{"formula": "RaMg(CO3)2", "sg": "#166", "xc": "r2SCAN", "electron effective mass [m_0]": 0.95}
{"formula": "NaGeOsO5", "sg": "#15", "xc": "r2SCAN", "electron effective mass [m_0]": 1.70}
{"formula": "Cs2LiGeBr5", "sg": "#36", "xc": "r²SCAN+rVV10", "electron effective mass [m_0]": 0.79}
{"formula": "In2Cr3F8", "sg": "#2", "xc": "r²SCAN+U+rVV10", "electron effective mass [m_0]": 1.50}
{"formula": "Zr11VO24", "sg": "#25", "xc": "r²SCAN+U", "electron effective mass [m_0]": 5.70}
{"formula": "Ra2IBrF2", "sg": "P4mm", "xc": "r²SCAN+rVV10", "electron effective mass [m_0]": 0.48}
{"formula": "PrBr2", "sg": "#160", "xc": "r²SCAN+rVV10", "electron effective mass [m_0]": 1.70}
{"formula": "TlAlTe2", "sg": "#12", "xc": "r²SCAN+rVV10", "electron effective mass [m_0]": 0.24}
{"formula": "Li4MnSbO6", "sg": "#5", "xc": "r²SCAN+U", "electron effective mass [m_0]": 9.20}
{"formula": "Ni2HfSnO6", "sg": "#146", "xc": "r²SCAN+U", "electron effective mass [m_0]": 0.41}
{"formula": "CsPO2S", "sg": "#14", "xc": "r2SCAN", "electron effective mass [m_0]": 0.46}
{"formula": "Cs2ThW3O12", "sg": "#166", "xc": "r2SCAN", "electron effective mass [m_0]": 1.20}
{"formula": "BaSnTeO6", "sg": "#149", "xc": "r2SCAN", "electron effective mass [m_0]": 0.48}
{"formula": "ThH2Cl2", "sg": "#166", "xc": "r²SCAN+rVV10", "electron effective mass [m_0]": 2.10}
{"formula": "Cs3Bi2F9", "sg": "P321", "xc": "r2SCAN", "electron effective mass [m_0]": 3.90}
{"formula": "KTlCuCl3", "sg": "#63", "xc": "r²SCAN+rVV10", "electron effective mass [m_0]": 0.51}